Computed values

| Compound | Symmetry | Case | Functional | Remark | Result |
|---|---|---|---|---|---|
| amorphous InGaZnO4 (cooled at 3 K/ps) | - | O atom (bonded to 2 Ga and 1 Zn; 3.98 Å from the defect) at interstitial H (charge -1; as H on metal; nearest metals Ga at 1.7 Å, Zn at 1.9 Å, Ga at 2.4 Å, Ga at 2.6 Å and Ga at 3.2 Å) | r²SCAN | such values missed their lab check; a learned potential made the glass; usually not the lowest form at this charge | quadrupole coupling C_Q of ¹⁷O 4.79 MHz; field-gradient asymmetry η 0.10 |
| solid W2Br8S2 | - | molecular crystal, space group P21/c, 2 formula units per primitive cell | rev-vdW-DF2 | - | density 5.144 g/cm³; lattice constant along the unique axis 5.960 Å |
| gaseous iPr-fmd | - | name: the neutral radical of the N,N'-diisopropylformamidinato ligand | ωB97M-V without VV10//ωB97X-D3(BJ) | - | dipole moment 1.65 D |
| clean Cu(111) | - | reaction Hf(NMe2)4 → Hf(NMe2)3* + NMe2* (Hf(NMe2)4 = tetrakis(dimethylamido)hafnium) at a full inhibitor layer of hexanethiol (bound by HexSH → C6H13S* + ½ H2; 6.1 per nm²), 1.48 nm² cell | optB88-vdW//r2SCAN+rVV10 | not checked against measurements; a surface atom is drawn up, over an unknown barrier; from a constrained structure, not a true saddle; its electronic state is in doubt | transition-state energy (relative to the separated reactants) 2.87 eV; activation barrier (from the adsorbed state) 3.51 eV |
| methylated a-SiO2 representing SiOCH, with surface densities of 2.8 nm⁻² for Si-CH3 and 1.4 nm⁻² for OH | - | SiCl4 adsorbed, 1.45 nm² cell, gas at 10 Pa | transition-state theory on HSE06-D3(BJ)//r2SCAN+rVV10 | not checked against measurements; one patch of a glass that a learned potential made; the slab may have a lower form | log10 of the equilibrium fractional coverage by the intact molecule, ignoring reactions (250 °C) -6.7 |
| gaseous BCl(OiPr) | - | name: chloro(isopropoxo)boron | ωB97M-V without VV10//ωB97X-D3(BJ) | not checked against measurements | mean static electronic polarizability 11.2 Å³ |
| Al(CH3CH(CH3)O)(CH3)(ad) dissociation to Al(CH3CH(CH3)O)(ad) + CH3(ad) over Al3Ti(110) with Al termination | - | - | harmonic transition-state theory on RPBE//rev-vdW-DF2 | - | log10 of the forward rate constant in s⁻¹ (200 °C) 4.8; log10 of the forward rate constant in s⁻¹ (300 °C) 6.2; log10 of the forward rate constant in s⁻¹ (400 °C) 7.2; log10 of the backward rate constant in s⁻¹ (300 °C, per site at unit coverages) 11.5 |
| an O vacancy near the interface of amorphous HfO2 on amorphous SiO2 | - | 1.5 Å into the amorphous SiO2 from interface 1, total charge 0, reaction: the O vacancy + H2 → 2 H on its cations | HSE06 | one path at one site in one model; the H2 is bound to the site; not checked against measurements | energy of the initial state relative to the neutral site alone and H2 in the gas 0.10 eV; energy of the transition state relative to the neutral site alone and H2 in the gas 0.25 eV; energy of the final state relative to the neutral site alone and H2 in the gas -0.56 eV |
| Ni(111) with an adlayer of N atoms | - | 0.85 nm² cell | rev-vdW-DF2 | not checked against measurements; the surface itself rearranges; at best metastable in rev-vdW-DF2 | mean formation energy per adsorbate (14.2 per nm², against N2(g)) 0.36 eV |
| AlN | P63mc | wurtzite structure, in uniaxial strain normal to (11-20), lateral lattice held | RPBE | - | true tensile stress (at 18% tensile strain) 40.3 GPa; true tensile stress (at 21% tensile strain) 42.5 GPa |
| rhombohedral AlF3 | - | sulfur-for-fluorine substitution (SF) | DD-RSH-CAM | this charge state isn't settled | distance from the S atom to its nearest neighbour, F (charge +5) 1.46 Å; displacement of the S atom from the lattice site (charge +5) 0.86 Å; distance from the S atom to its nearest neighbour, F (charge +4) 1.48 Å; displacement of the S atom from the lattice site (charge +4) 1.40 Å; distance from the S atom to its nearest neighbour, F (charge +2) 1.64 Å; displacement of the S atom from the lattice site (charge +2) 1.44 Å |
| the gas-phase dissociation MoO2Cl(NH2) → MoO2(NH2) + Cl | - | - | r2SCAN-D4//ωB97X-D3(BJ) | not checked against measurements | bond dissociation energy at 0 K 4.43 eV |
| Si dangling bond (backed by three O) with added CH3 near the interface of SiO2 on Si(001) | - | 3.1 Å into the amorphous SiO2 from interface 1 | HSE06 | one site in one model; shallow levels aren't counted; a lower structure may be missing | stable charge across the gap of Si 0.00 e |
| V_O in amorphous In-Ga-Zn-O (In:Ga:Zn = 10:1:1 at. ratio) | - | 177-atom sample no. 1 | HSE06 + transition-state theory with r2SCAN prefactors | a learned potential made the glass; not checked against measurements | activation energy of the defect's diffusivity (charge +2, 100 to 400 °C) 1.32 eV; log10 of the diffusivity's Arrhenius prefactor in cm²/s (charge +2, 100 to 400 °C) -1.0 |
| gas-phase dissociative electron attachment e⁻ + BMe(NH2)2 → B(NH2)2 + CH3⁻ | - | - | CCSD(T)//ωB97X-D3(BJ) | not checked against measurements | thermochemical threshold energy at 0 K 4.40 eV |
| a-InGaZnO (In:Ga:Zn = 1:4:1) | - | Ga atom (neighbours O at 1.84, 1.85 and 1.85 Å; H at 1.54 Å; nearest metal Zn at 2.90 Å; 1.54 Å from the defect) at an O vacancy holding one H (charge -1; as H on metal; the missing O was bonded to 1 In and 2 Ga; nearest metals Ga at 1.5 Å, In at 1.6 Å, Ga at 2.3 Å, Ga at 3.3 Å and Zn at 3.6 Å) | r2SCAN ΔSCF | not checked against measurements; a learned potential made the glass; metals trap two of the electrons, and in HSE06 such forms are almost never as stable as charge +1; without the cell's charged background, about 0.2 eV higher per unit of positive charge | core-level Ga 2p binding-energy shift (relative to its element's mean in the defect-free film) -0.35 eV |
| H-passivated Si(111) (one H per top-layer Si) after substitution of Br for H at 5.2 nm⁻² | - | recoil ejection of SiBr from the surface, kick along the outward normal to the group SiBr as a whole, which has 3 Si-Si bonds to the surface and whose Si lies 2.23 Å below the highest atom, 1.15 nm² cell at 0 K | r²SCAN | - | mean length of its Si-Si bonds to the surface (before the kick) 2.35 Å; Si-Br bond length within the group (before the kick) 2.24 Å; total Bader charge of the group (before the kick) -0.10 e |
| short-circuited V(001)/PbTiO3(001)/V(001) capacitor with a tetragonal P4mm film | - | 17 cation planes thick, ending in TiO2, bcc V strained to fit the film, abrupt single-domain model | PBEsol on r2SCAN+rVV10 geometries | the same calculation in r2SCAN+rVV10 missed its lab check; the electrode is strained by up to 7.9%; sensitive to the k-mesh; carriers spilled into the film in r2SCAN+rVV10, so barriers and fields reflect a pinned band edge, not the interface; includes any change in the interface's bonding | change in the electron barrier on polarization switching (pointing away from the electrode minus toward it) 0.30 eV |
| Cp adsorbed on Si-terminated tetragonal MoSi2(112) | - | - | optB88-vdW//rev-vdW-DF2 | the same calculation in rev-vdW-DF2 missed its lab check; the surface itself rearranges | formation energy (against CH4(g) and H2(g)) 4.89 eV |
| gas-phase oxidative addition Mo(CH2CHCH2)Cp(CO) + SiH2Cl2 → MoH(CH2CHCH2)(SiHCl2)Cp(CO) | - | - | PW6B95-D3(BJ)//ωB97X-D3(BJ) | the same calculation in ωB97M-V missed its lab check on transition metals' reaction enthalpies | reaction enthalpy at 298 K -154.2 kJ/mol |
| hydrolytic cleavage of the hafnium–oxygen bond of the HfO2 model compound Hf(OH)3-OHf(OH)3 by H3O⁺ in aqueous acid | - | 3 further explicit waters, etchant at 1 mol/L, hydrolysis | ωB97M-V/SMD//B3LYP-D4 | this method missed its lab check; the change with temperature is unreliable; the metal has fewer neighbors than in many solids, so may react far more easily than its film; the metal may hold too few waters; ωB97M-V's barriers on metals are below measured ones; forms with a further bridge, which can be much lower, were left out | Gibbs energy barrier at 80 °C (largest rise from the reactants or any minimum reached first) 71.6 kJ/mol; log10 of the Eyring rate per bond in s⁻¹ (80 °C, 1 mol/L of etchant) 2.3; Gibbs energy barrier at 160 °C (largest rise from the reactants or any minimum reached first) 74.6 kJ/mol; log10 of the Eyring rate per bond in s⁻¹ (160 °C, 1 mol/L of etchant) 4.0 |
| reaction Mo((CH3)3CN)2(N(CH3)2)2* → Mo((CH3)3CN)(N(CH3)2)2* + (CH3)3CN* on Mo(111) | - | - | rev-vdW-DF2 | this method puts whole depositions too far uphill | reaction energy (each species adsorbed separately) -1.70 eV |
| NH2/NH-terminated amorphous Si3N4 (4.3 NH2/nm², 4.3 NH/nm²) | - | reaction NH2* + PhCOOH → C7H5O2* + NH3 (PhCOOH = benzoic acid), 1.16 nm² cell, gas at 10 Pa | transition-state theory on optB88-vdW//r2SCAN+rVV10 | r2SCAN+rVV10 missed its lab check on sticking probabilities; its edge-sharing tetrahedra may be unusually reactive; one patch of a glass that a learned potential made; the slab has a lower form | log10 of the net rate per site in s⁻¹, ignoring competing reactions (150 °C) 1.8; log10 of the net rate per site in s⁻¹, ignoring competing reactions (250 °C) 1.7; log10 of the net rate per site in s⁻¹, ignoring competing reactions (350 °C) 1.2; log10 of the net rate per site in s⁻¹, ignoring competing reactions (450 °C) 0.9 |
| Ag on the Co site at the Σ11 (113)[1-10] symmetric tilt grain boundary of fluorite-structured CoSi2 | - | 2.13 solute atoms per nm² | r²SCAN | - | shortest Ag-Si distance 2.46 Å; shortest Ag-Co distance 2.74 Å; expansion normal to the boundary, relative to the clean one 0.21 Å |
| clean Ru(0001) | - | reaction PC4H11O3* + PC4H10O3* → P2C8H19O5* + H2O* at a full inhibitor layer of butylphosphonic acid (bound by BuPO3H2 → PC4H10O3* + ½ H2; 5.7 per nm²), 1.57 nm² cell | transition-state theory on optB88-vdW//r2SCAN+rVV10 | r2SCAN+rVV10 missed its lab check on layers' densities and losses; a lower path may exist; other bonds change too | Arrhenius activation energy of the forward reaction (250 °C) 1.57 eV; log10 of the rate constant of the forward reaction in s⁻¹ (250 °C) -1.7; log10 of the forward rate per site in s⁻¹, ignoring the reverse reaction (250 °C) -1.7 |
| L12 Cu3Pd | - | (110) top surface, current in that plane and perpendicular to [001], single crystal with fully diffuse surfaces | r2SCAN + a Boltzmann size-effect model | not checked against measurements; its bulk resistivity comes from a calculation that missed its lab check | thin-film resistivity at 295 K (5 nm thick) 13.2 μΩ cm; thin-film resistivity at 295 K (10 nm thick) 8.06 μΩ cm; thin-film resistivity at 295 K (20 nm thick) 5.36 μΩ cm |
| gas-phase abstraction Ni(tmeda)Cl2 + CH3 → Ni(CH3N(CH2)CH2CH2N(CH3)CH3)Cl2 + CH4 | - | tmeda: tetramethylethylenediamine | ωB97X-D3(BJ) | - | C-H distance (reacting bond in the first reactant) 1.10 Å; C-H Mayer bond order (reacting bond in the first reactant) 0.94; Hirshfeld charge on the Ni in the first reactant 0.28 e; Hirshfeld charge on the C at the reaction site in the first reactant -0.06 e |
| unimolecular decomposition of the free AlHF2 cation to H + AlF2⁺ | - | - | ωB97M-V//ωB97X-D3(BJ) | not checked against measurements | dissociation energy at 0 K 0.32 eV |
| aniline adsorbed on hydroxylated monoclinic HfO2(001), with 7.6 bridging OH per nm² | - | coverage 0.95 per nm², intact | rev-vdW-DF2//r2SCAN+rVV10 | not checked against measurements | adsorption energy (negative if bound) -1.11 eV |
| gas-phase ion-pair formation e⁻ + SiEtCl → SiCl⁻ + C2H5⁺ + e⁻ | - | - | PBE0-D3(BJ)//ωB97X-D3(BJ) | not checked against measurements | thermochemical threshold energy at 0 K 9.71 eV |
| 1L-MoS2 | - | one impact of a neutral 15 eV Ar atom, incident along the normal, on a line that passes 1.44 Å from S at the top and 1.89 Å from S at the top, slab at 0 K, depths below the host's highest atom, negative above it | r2SCAN molecular dynamics | one trajectory, not a mean | depth of the projectile (at 70.3 fs) -0.70 Å; depth of the projectile (at 88.2 fs) -1.36 Å; depth of the projectile (at 101.4 fs) -2.01 Å; depth of the projectile (at 113.9 fs) -2.66 Å; depth of the projectile (at 126.2 fs) -3.31 Å |
| gas-phase reaction Si(CH3)3(N(CH3)2) + HOSiH2OSiH2OH → Si(CH3)3(OSiH2OSiH2OH) + HN(CH3)2 | - | second reactant: a molecular model of a pair of neighbouring silanols; surface modeled: silica | ωB97M-V//ωB97X-D3(BJ) | not checked against measurements; a proton relay through the neighboring OH wasn't searched, and can be far lower; part of the path wasn't followed, so the barrier may be higher | activation enthalpy at 298 K (from separated reactants, singlet path) 20.0 kJ/mol |